Simulation summary

## Ca4Cu in Pm-3m, palladium substituting for copper, site fraction 1/8
DFT (r2SCAN) results
remark: doubtful
substitution energy E_sub: -1.64 eV

## Co4NiCu in P-6, zinc substituting for copper, site fraction 1/6
DFT-PBEsol results
substitution energy E_sub: -0.26 eV

## γ-MoC, lead substituting for molybdenum, site fraction 1/18
MS-B86bl results
remark: doubtful: it includes the strain energy of another functional's geometry
substitution energy E_sub: 7.18 eV

## Ba3SrNb2O9 in P-3m1, Zr substituting for Nb, 1 in 4
PET-OMat-S (machine-learned potential) results
substitution energy E_sub: 0.05 eV

## Ga5P3Se3 in Pm, iodine substituting for selenium (3-fold site), site fraction 1/9
DFT-PBEsol results
remark: doubtful
substitution energy E_sub: 1.39 eV

## chalcopyrite AgGaSe2, mercury substituting for silver, site fraction 1/10
mBEEF results
remark: doubtful: it includes the strain energy of another functional's geometry
substitution energy E_sub: 1.07 eV

## Tl2PdCl3Br in Amm2, lead substituting for thallium, site fraction 1/8
r2SCAN+rVV10 results
substitution energy E_sub: 0.05 eV

## Y3Rh9Sn3Si2 in P-62m, scandium substituting for yttrium, site fraction 1/6
r2SCAN+SOC results
remark: doubtful: it includes the strain energy of another functional's geometry
substitution energy E_sub: 0.20 eV

## GaAl2N3 in C2/m, carbon substituting for nitrogen (site 1 of 4), site fraction 1/18
DFT-PBEsol results
substitution energy E_sub: 4.14 eV

## VIr3 in Pm-3m, Ti substituting for V, 1 in 8
hybrid DFT (HSE06) results
substitution energy E_sub: -1.26 eV

## Y2FeZnC in P4/mmm, Co substituting for Fe, 1 in 6
DFT (r2SCAN) results
substitution energy E_sub: -0.54 eV

## Ca2SnO4 in Pbam, B substituting for Sn, 1 in 4
DFT (r2SCAN) results
substitution energy E_sub: 1.53 eV

## Fe4OF7 in Imm2, ruthenium substituting for iron (site 1 of 3), site fraction 1/12
DFT (r2SCAN) results
remark: doubtful: it includes the strain energy of another functional's geometry
substitution energy E_sub: 3.25 eV

## Zr6CoIn2 in P-62m, Sc substituting for Zr (13-fold site), 1 in 18
PET-OMAD-S (machine-learned potential) results
substitution energy E_sub: -0.13 eV

## AlB2-type VB2, lutetium substituting for vanadium, site fraction 1/8
hybrid DFT (HSE06) results
substitution energy E_sub: 1.22 eV

## TiAgCu4 in F-43m, lithium substituting for copper, site fraction 1/16
DFT-PBEsol results
substitution energy E_sub: 0.13 eV

## Zr5Te6 in P-3m1, Mg substituting for Zr (site 1 of 4), 1 in 15
r2SCAN+SOC results
remark: doubtful: it includes the strain energy of another functional's geometry
substitution energy E_sub: 1.68 eV

## wurtzite-stannite Cu2ZnGeS4, phosphorus substituting for sulfur (site 1 of 3), site fraction 1/16
SOGGA11 results
remark: doubtful: it includes the strain energy of another functional's geometry
substitution energy E_sub: 0.78 eV

## beta-Sr2SiO4, barium substituting for strontium (8-fold site), site fraction 1/8
r2SCAN+D3(BJ) results
remark: doubtful: it includes the strain energy of another functional's geometry
substitution energy E_sub: 0.47 eV

## MgMo2Si2 in P4/mbm, titanium substituting for molybdenum, site fraction 1/12
hybrid DFT (HSE06) results
substitution energy E_sub: -0.22 eV

## PdPt2Sb2 in R-3m, gallium substituting for antimony, site fraction 1/14
r2SCAN+SOC results
remark: doubtful: it includes the strain energy of another functional's geometry
substitution energy E_sub: 0.00 eV

## AgFeS2O8 in C2/m, Mn substituting for Fe, 1 in 4
r2SCAN+rVV10 results
remark: not the ground state; doubtful: it includes the strain energy of another functional's geometry
substitution energy E_sub: -0.92 eV

## Pb3CdS2Te2 in Pm, sodium substituting for cadmium, site fraction 1/4
hybrid DFT (HSE06) results
remark: doubtful: it includes the strain energy of another functional's geometry
substitution energy E_sub: -0.72 eV

## phi-AgIn2, scandium substituting for silver, site fraction 1/8
hybrid DFT (HSE06) results
substitution energy E_sub: -0.35 eV

## 211 MAX phase V2AlC, selenium substituting for carbon, site fraction 1/8
DFT (LDA) results
remark: doubtful: it includes the strain energy of another functional's geometry
substitution energy E_sub: 3.95 eV

## NbVP in P31m, tungsten substituting for vanadium, site fraction 1/9
DFT (r2SCAN) results
substitution energy E_sub: 1.08 eV

## Ru5Rh7 in P2/m, Pd substituting for Rh (next to 5 Rh and 7 Ru), 1 in 14
DFT (r2SCAN) results
substitution energy E_sub: 0.41 eV

## HfSnGe2O8 in C2/m, sulfur substituting for oxygen (next to 1 Ge, 1 Hf and 1 Sn), site fraction 1/24
hybrid DFT (HSE06) results
remark: doubtful
substitution energy E_sub: 4.97 eV

## RbHgSbSe3 in P21/c, In substituting for Hg, 1 in 4
DFT-PBEsol results
remark: doubtful: the k-mesh, or the interpolation on it, may be too coarse
substitution energy E_sub: -0.12 eV

## Ga2AlAs3 in C2221, In substituting for Ga (site 1 of 2), 1 in 8
DFT-PBEsol results
remark: doubtful: it relaxed to a cell whose proportions differ from the given one's by over 8%
substitution energy E_sub: 0.36 eV

## In3Ga3N2As4 in Cm, P substituting for N, 1 in 6
hybrid DFT (HSE06) results
substitution energy E_sub: -1.03 eV

## CoNiCuAl2 in P3m1, lithium substituting for copper, site fraction 1/6
SCAN results
remark: doubtful: it includes the strain energy of another functional's geometry
substitution energy E_sub: 0.45 eV